Computed values

We ran r2SCAN meta-GGA on Ge4SnC3 in P3m1 and found that its formation energy is 0.7 eV per atom.
We ran DFT-LDA on CaGaH5 in P21 (+3% biaxial strain in the (001) plane) and found that its energy relative to the unstrained cell is 4.506 meV/atom and its mean in-plane stress, positive in tension is 2.668 GPa.
We ran rVV10 on GePb10C in P3m1 and found that its density of states within about 0.4 eV of the Fermi level is 0.442 states/eV per atom.
When HfPt8 in I4/mmm is calculated with r2SCAN meta-GGA, the volume is 16 Å³ per atom.